DFT results

Crystal  Space group  System  Functional  Result
W0.5Fe0.5  Im-3m, No. 229  disordered solid solution  DFT-r2SCAN  mixing energy per atom (ΔE_mix) 190.7 meV atom⁻¹; Ω (regular solution model) 0.763 eV per shared site; net spin magnetic moment per atom 1.14 μB/atom; calculated density 14.32 g/cc; excess volume over the linear Vegard interpolation between end members 1.2 %
alpha-SrCN2  Pnma  N vacancy, site 4c at 0.42 0.25 0.32  DD-RSH-CAM  (+/0) donor level above the valence band 4.92 eV; (+/0) donor level below the conduction band 1.48 eV; (0/−) acceptor level above the valence band 5.77 eV; (0/−) acceptor level below the conduction band 0.63 eV